## an extra Al atom in amorphous La2Si2O7, charge +2, mean over cells' lowest sites
r²SCAN results
remark: this method missed its lab check; a learned potential made the glass; charge or spin leaves the guest in some cells
distance from Al to its nearest neighbor: 1.76 Å

## porous organosilicate glass (SiCOH) with two methyl groups to three Si (modelled as Si27C18O45H54), reaction Si-O + HF → Si-F + H-O of one molecule with one Si-O bond, mean over 3 typical bonds
r2SCAN+rVV10 results
remark: this method missed its lab check on reaction energies; the glass is a bond-switching model
reaction energy relative to the gas-phase molecule and the pristine glass (negative = exothermic): -0.31 eV

## a-InGaZnO₄ cooled at a rate of 270 × 10¹² K/s, O atom (bonded to 1 In, 1 Ga and 1 Zn; 2.83 Å from the defect) at interstitial H (charge -1; as H on metal; nearest metals Zn at 1.7 Å, In at 1.8 Å, Ga at 2.5 Å, Zn at 3.3 Å and Zn at 3.3 Å)
HSE06 on r2SCAN geometries results
remark: such values missed their lab check; a learned potential made the glass; usually not the lowest form at this charge
oxygen-17 quadrupolar coupling C_Q: 5.36 MHz

## ScCl₃ adsorbed on the Al/Sc-terminated Al₃Sc(111) surface
rev-vdW-DF2 results
remark: this method missed its lab check
energy of adsorption (negative = exothermic): -2.97 eV
formation energy, ΔE_form, using solid Sc, HCl gas and H₂ gas as references: -7.29 eV

## TiN (Fm3̄m), free-standing 1.83 nm thick (111) film, thickness 15 atomic layers, two Ti-terminated surfaces, T = 300 K, I ∥ [12̄1]
RPBE on rescaled r2SCAN geometries results
remark: not checked against measurements
width-normalized ballistic conductance at ΔE_F = -0.2 eV: 13.7 G₀/nm
width-normalized ballistic conductance at ΔE_F = -0.1 eV: 14.2 G₀/nm
width-normalized ballistic conductance at ΔE_F = +0.1 eV: 15.7 G₀/nm
width-normalized ballistic conductance at ΔE_F = +0.2 eV: 16.3 G₀/nm

## amorphous In-Zn-O with In:Zn = 1:2, O atom (bonded to 2 In and 2 Zn; 3.97 Å from the defect) at an O vacancy holding one H (charge -1; as H on metal; the missing O was bonded to 1 In and 3 Zn; nearest metals In at 1.9 Å, Zn at 1.9 Å, Zn at 2.3 Å, Zn at 2.4 Å and Zn at 3.6 Å)
LAK on r2SCAN geometries results
remark: such values missed their lab check; a learned potential made the glass; it may ionize in a larger cell; metals trap two of the electrons, and in HSE06 such forms are almost never as stable as charge +1
oxygen-17 quadrupolar coupling C_Q: 3.57 MHz

## lanthanum-doped HfO₂ in the polar Pca2_1 phase, La on 6.25% of cation sites with compensating V_O on 1.56% of O sites, (111) film, 0% epitaxial strain, one Hf₃₀La₂O₆₃ SQS supercell
LDA results
remark: not checked against measurements
ε_r^S (static, mean): 22.1
out-of-plane static relative permittivity of the film, strain-clamped: 22.2
average high-frequency dielectric constant ε_∞: 5.14
clamped static relative permittivity along a (long axis): 19.8
static relative permittivity ε_r along the b axis at constant strain: 23.7
κ along the polar axis c (static, fixed strain): 22.7

## non-crystalline Al₂O₃, reaction Al-O + H2 → Al-H + H-O of one molecule with one Al-O bond, transition state for attack at the Al of one AlO5 unit, on a typical 1.78 Å bond whose leaving O is shared by 3 Al at 129° and 136° to it
r2SCAN+rVV10 results
remark: a learned potential made the glass; other bonds change too; the attacked bond doesn't fully break; a higher saddle may lie on the way
Bader effective charge of the Al being attacked: 2.51 e
Bader charge on the leaving O atom: -1.52 e
Bader effective charge of the attacking H atom from the molecule: -0.74 e
QTAIM charge of the transferred H atom: 0.61 e

## Ti replacing Co at the Σ11 (113)[11̄0] STGB in fluorite-structure CoSi₂, Γ = 1/0.94 atoms/nm²
RPBE results
remark: not checked against measurements; the fracture surfaces are metastable
Rice-Wang change in work of separation per solute atom, solute left in its as-cleaved position (negative if embrittling): -0.61 eV

## amorphous Ga-Zn-O with Ga:Zn = 1:1, O atom (bonded to 1 Ga and 2 Zn at 1.83 to 1.96 Å), defect-free, melt-quenched sample 2
HSE06 on r2SCAN geometries results
remark: such values missed their lab check; a learned potential made the glass
oxygen-17 quadrupolar coupling C_Q: 5.59 MHz

## charge-compensated Mg-doped tetragonal ZrO₂ (P42/nmc) with Mg on 3.12% of cation sites and vacancies on 1.56% of O sites, film constrained in plane to the (111) net of the polar phase, biaxially strained by -1%, own lowest-energy orientation, alloy modeled by one Zr₃₁MgO₆₃ SQS
r2SCAN+rVV10 results
mean Bader charge on Mg atoms: 1.77 e
mean Bader charge on Zr atoms: 2.69 e
mean Bader charge on O atoms: -1.35 e

## N in-diffusion at Ni/Si-terminated NiSi(111), axes b < a < c, the most weakly bound atom of an adsorbed layer of 5.2 N atoms/nm² (4 per cell), with the others left on the surface, from its most stable site on the surface to that up to 2.15 Å deep
BEEF-vdW on rescaled rev-vdW-DF2 geometries results
remark: not checked against measurements; the layer reconstructs the surface, and other reconstructions may be lower
overall classical barrier height (ZPE excluded): 2.01 eV

## zinc-blende GaP, V_Ga, charge -1, spin 1, about C3v symmetry, nucleus: Ga with 4 P at 2.34 to 2.37 Å, 2.34 Å from the atom with the most spin, mean of 3 alike
PBEsol on HSE06 geometries results
remark: the isotropic part lacks core polarization
isotropic hyperfine parameter a(⁶⁹Ga): -12.1 MHz
Ga-69 dipolar hyperfine constant A_dip (A∥ = A_iso + 2A_dip): 0.83 MHz

## gaseous GeCl(OEt), name: chloro(ethoxo)germanium
ωB97M-V without VV10//ωB97X-D3(BJ) results
permanent dipole moment: 1.25 D

## biaxially strained H-covered Ge(001)-(2×1), ε = +1.5%, reaction H* + H* → H2(g) (recombinative desorption; both atoms leave one Ge atom) with both atoms from the first of two neighbouring top atoms that aren't dimerised (GeH-H and GeH-H), 2.64 nm² surface cell
ωB97M-V//r2SCAN+rVV10 results
remark: not checked against measurements
overall reaction energy, products separated: 1.13 eV
pre-desorption reaction energy (to adsorbed products): 1.14 eV

## wurtzite AlN (P63mc), interstitial C, charge +3, spin 1/2, about C3v symmetry, nucleus: Al with 4 N at 1.87 to 1.92 Å, 3.94 Å from the atom with the most spin, mean of 3 alike
DD-PBE0 on HSE06 geometries results
remark: this charge is never the stable one; a lower, rearranged state exists; the isotropic part lacks core polarization
isotropic ²⁷Al HFCC: 3.58 MHz
axial part b of the aluminum-27 hyperfine interaction (A∥ = A_iso + 2b): 0.28 MHz

## amorphous In-Ga-Zn-O (In:Ga:Zn = 2:1:1), O atom (bonded to 3 In and 1 Zn; 3.25 Å from the defect) at an O vacancy holding one H (charge -1; as H on metal; the missing O was bonded to 4 In; nearest metals In at 1.9 Å, In at 2.4 Å, In at 2.7 Å, In at 2.9 Å and In at 3.5 Å)
HSE06 on r2SCAN geometries results
remark: such values missed their lab check; a learned potential made the glass; it may ionize in a larger cell; metals trap two of the electrons, and in HSE06 such forms are almost never as stable as charge +1
oxygen-17 quadrupolar coupling C_Q: 0.98 MHz

## monoclinic HfO₂, S_O, charge state +2, at the O site coordinated by 3 Hf at 2.04–2.14 Å
r²SCAN results
remark: such values missed their lab check
ΔE_B(O 1s) w.r.t. perfect bulk (initial-state approx., 1 atom, 2.1 Å from defect center): 2.74 eV
initial-state ΔE_B(O 1s), defective minus perfect crystal, for a single atom 2.7 Å from the defect centre (lower signed value of 2 site types there): 0.35 eV
O 1s BE(defective) − BE(pristine), initial state only, single atom, higher-valued of 2 kinds of site at 2.7 Å from the defect centre: 0.69 eV
initial-state ΔE_B(O 1s), defective minus perfect crystal, for a single atom 2.8 Å from the defect centre (lower signed value of 2 site types there): 0.47 eV
mean O 1s BE shift vs. defect-free bulk in the initial-state approximation (2 atoms 2.8 Å from the defect centre, higher-valued of 2 groups at this distance): 0.57 eV
ΔE_B(O 1s) w.r.t. perfect bulk (initial-state approx., 1 atom, 2.9 Å from defect center): 0.49 eV

## the gas-phase ion-pair formation e⁻ + SiMe2(NEtMe) → SiMe2⁻ + NEtMe⁺ (rearranged) + e⁻
B2GP-PLYP-D3(BJ)//ωB97X-D3(BJ) results
remark: not checked against measurements
thermochemical onset at 0 K: 7.70 eV

## isolated system of one neutral aluminum atom and one neutral lanthanum atom, lowest-energy state found, zero impact parameter, as a function of c.m. collision energy
scalar-relativistic PBE0 results
remark: not checked against measurements
internuclear separation at closest approach for E = 1 eV: 2.050 Å
internuclear separation at closest approach for E = 3 eV: 1.910 Å
internuclear separation at closest approach for E = 10 eV: 1.675 Å
internuclear separation at closest approach for E = 30 eV: 1.415 Å
internuclear separation at closest approach for E = 100 eV: 1.088 Å
internuclear separation at closest approach for E = 300 eV: 0.794 Å

## gaseous ZrBr4⁻, doublet, anion of: zirconium tetrabromide
ωB97X-D3(BJ) results
Hirshfeld charge q(Zr): 0.28 e
Hirshfeld charge on each Br atom: -0.32 e
integrated spin density on the Zr atom (Hirshfeld partitioning): 0.82
Hirshfeld spin on each Br: 0.04

## In-doped wurtzite AlN with In on 25% of cation sites, confined to alternate (0001) planes, no applied stress or strain, Al₃₆In₁₂N₄₈ cell, mono-domain
HSE06 results
remark: not checked against measurements
stress-form piezoelectric constant (e33): 1.19 C m⁻²
stress-form piezoelectric constant (e31): -0.55 C m⁻²
stress-form piezoelectric constant (e15): -0.38 C m⁻²
effective piezoelectric stress coefficient e31,f of a clamped film: -0.89 C m⁻²

## SiO₂ on (001)-oriented Si, Si dangling bond (backed by three Si, a model of the Pb1 centre) with added F near the interface, 0.7 Å deep in Si, measured from interface 2
HSE06 results
remark: one site in one model; shallow levels aren't counted; a lower structure may be missing
stable charge state throughout the Si band gap: 0.00 e

## near-interface N-Si2 dangling bond in the Si₂N₂O/Si(001) system, 0.4 Å into the a-Si₂N₂O from interface 1
r²SCAN results
remark: one site in one model; the defect moves or rebonds away from this site; the same calculation in HSE06 missed its lab check
thermodynamic transition level ε(+1/0) relative to the Si valence band maximum: 0.27 eV

## α-cristobalite SiO2(101) with 4.9 single silanols per nm², Cl atom (in Cl4Si2; bonded to Si; one of 4 alike) of the adsorbed product of the step O-Si(SiCl3)Cl2* + H → O-Si(SiCl3)Cl* + HCl (earlier: Si2Cl6 binds at O-H and loses Cl as HCl; SiCl3 = trichlorosilyl), coverage 0.61 per nm²
HSE06 ΔSCF on r2SCAN+rVV10 geometries results
remark: its lab check passed, but had no case like this; the product may have lower forms
BE(Cl 2p3/2) relative to E_vac of the surface prior to adsorption (single-line experimental calibration): 205.80 eV

## Al(iPr-amd) adsorbed on Al/Co-terminated CoAl(110), iPr-amd: N,N'-diisopropylacetamidinate
rev-vdW-DF2 results
shortest Al–Co bond length between adsorbate and surface: 2.43 Å
shortest adsorbate-surface Al-Al bond length: 2.83 Å
Al-C bond length of the adsorbed species: 2.37 Å
largest C-C bond length inside the adsorbate: 1.53 Å
largest Al-N bond length inside the adsorbate: 1.96 Å
largest C-N bond length inside the adsorbate: 1.46 Å

## reaction Mo(PhEt)* → Mo* + PhEt* on Mo(110), PhEt: ethylbenzene
harmonic transition-state theory on rev-vdW-DF2 results
remark: this method missed its lab check on barriers
log10 of the rate constant of the forward reaction in s⁻¹ at 200 °C: 8.1
log10 of the rate constant of the forward reaction in s⁻¹ at 300 °C: 8.9
log10 of the rate constant of the forward reaction in s⁻¹ at 400 °C: 9.5
base-10 logarithm of the per-site reverse rate constant in s⁻¹ at 300 °C and unit coverages: 8.6

## gadolinium-doped wurtzite AlN (8.33% of cation sites), (0001) film, +3% epitaxial strain, one Al₄₄Gd₄N₄₈ SQS supercell
PBEsol results
remark: the same calculation in r2SCAN+rVV10 missed its lab check
kt²: 18.9 %

## monoclinic ZrO₂, C_O–Si_Zr pair, charge -2, on the O site with 4 Zr at 2.15 to 2.27 Å, atom: Zr with 6 O at 2.13 to 2.27 Å and 1 C at 2.25 Å, 2.3 Å from the defect
PBEsol ΔSCF on r2SCAN geometries results
remark: such values missed their lab check, which had only other elements
Zr 3d BE shift vs. pristine crystal: -1.15 eV

## HF₂⁻ attack on a Ga(OH)F(H₂O)-OGa(OH)₂(H₂O) cluster representing Ga₂O₃ with Ga–O bond rupture in aqueous medium, microsolvated by 3 extra waters, 1 mol/L etchant, metal binds the entering ligand first
ωB97M-V/C-PCM//B3LYP-D4 results
remark: this method missed its lab check; includes the metal's uptake of water; the metal may hold too few waters; forms with a further bridge, which can be much lower, were left out
Gibbs free energy change from the separated reactants to the product complex at 25 °C: -42.9 kJ mol⁻¹

## the aqueous equilibrium [FeF2(H2O)4] ⇌ [FeF2(OH)(H2O)]⁻ + 2 H2O + H⁺
ωB97M-V/C-PCM//B3LYP-D4 with no outer waters and a literature proton hydration energy results
remark: the same calculation in ωB97M-V/SMD missed its lab check
pKa value at 25 °C: 14.2

## ytterbium-doped ZrO₂ in the polar Pca2_1 phase, Yb on 18.8% of cation sites with compensating V_O on 4.69% of O sites, zero external stress, one Zr₂₆Yb₆O₆₁ SQS supercell, one domain, index 1 for the long axis and 3 for the polar axis, pointing along P relative to fluorite
r²SCAN results
remark: not checked against measurements; the polar phase is strongly distorted
second-order elastic constant C44: 62 GPa
second-order elastic constant C55: 59 GPa
second-order elastic constant C66: 68 GPa